DFT results

aqueous reaction between the NH₂O⁻ anion and SiF₃-CH₂SiH₃ (a cluster analogue of SiC or SiCO) that breaks the Si–C linkage, associative pathway, 3 additional explicit waters, etchant concentration 1 mol/L; ωB97M-V/SMD//B3LYP-D4 (remark: this method missed its lab check; the change with temperature is unreliable); overall free-energy barrier ΔG‡ (80 °C, largest climb from the reactants or any earlier minimum, even an off-pathway one) 129.9 kJ mol⁻¹; decadic logarithm of the Eyring–Polanyi rate per bond in s⁻¹ at 80 °C with etchant at 1 mol dm⁻³ -6.3
substitutional phosphorus on an tungsten site in a-WN, average over sites; PBEsol on r2SCAN geometries (remark: not checked against measurements; a learned potential made the glass; only 1 site gave a value; sites were chosen for an easy hop of the host's atom); solute–vacancy binding energy for an adjacent W vacancy (positive = attraction) -0.03 eV; ΔQ relative to W self-diffusion (ΔEm − Eb, vacancy mechanism, Eb > 0 for attraction) -1.50 eV
gas-phase proton-transfer reaction Si(OCH₃)₄ + HCOOH → Si(OCH₃)₃(OCHO) + CH₃OH; ωB97M-V//ωB97X-D3(BJ); κ_Eck at 100 °C for the highest-lying TS 1; κ_Eck at 200 °C for the highest-lying TS 1; κ_Eck at 300 °C for the highest-lying TS 1; κ_Eck at 400 °C for the highest-lying TS 1
(001) facet of CuCl₂, reaction Cu* + 2 Cl* + PEt3(g) → Cu vacancy + CuCl2(PEt3)(g) at a top Cu atom (originally bonded to 4 Cl), 1.67 nm² supercell; rev-vdW-DF2//r2SCAN+rVV10 (remark: not checked against measurements; a lower magnetic state may exist; its electronic state is in doubt); total reaction energy per atom removed 0.97 eV
zero-bias junction of FE Hf₀.₅Zr₀.₅O₂(001) (Pca2_1) with Ti-terminated TiB₂(0001) on both sides, monodomain ordered-alloy ferroelectric 8 cation layers thick, AlB₂-type TiB₂ constrained to its in-plane lattice, abrupt interfaces, polarization with respect to Fm-3m fluorite; TASK on r2SCAN+rVV10 geometries (remark: the same calculation in r2SCAN+rVV10 missed its lab check; a band edge is near the Fermi level in r2SCAN+rVV10, so carriers may spill into the film; electrons in the film probably pin an interface's barrier; includes any change in the interface's bonding); n-type Schottky barrier for P away from the electrode relative to P toward it 0.99 eV
first transition state in the wet etching of SiO₂ by F⁻(aq), modeled as Si-O bond breaking in the SiF₃-OSi(OH)₃ cluster, 1 further explicit water, etchant at 1 mol/L, associative path; at this point: Si-F forms; B3LYP-D4/C-PCM; d(Si–O) for the bond to the leaving group 1.582 angstrom; magnitude of the imaginary vibrational frequency 61 cm-1; interatomic distance r(Si-F) for the developing bond 2.842 angstrom; angle of the bond being formed to the leaving-group bond 79 °
the reactant complex of the gas-phase protolysis ReCl5 + (CH3)3CNH2 → Re((CH3)3CNH)Cl4 + HCl, triplet; ωB97M-V//ωB97X-D3(BJ) (ωB97X-V for some structures) (remark: not checked against measurements; strong spin-orbit coupling is left out); enthalpy relative to the separated reactants at 298 K -131.1 kJ mol⁻¹
a-InGaZnO₄ cooled at a rate of 3 × 10¹² K/s, O atom (bonded to 1 In, 1 Ga and 1 Zn; 3.62 Å from the defect) at interstitial H (charge +1; as a hydroxyl; nearest metals Ga at 2.4 Å, Zn at 2.5 Å, In at 2.9 Å, Zn at 3.0 Å and Ga at 3.3 Å); r2SCAN (remark: such values missed their lab check; a learned potential made the glass); C_Q(¹⁷O) 5.97 MHz; electric field gradient asymmetry parameter 0.35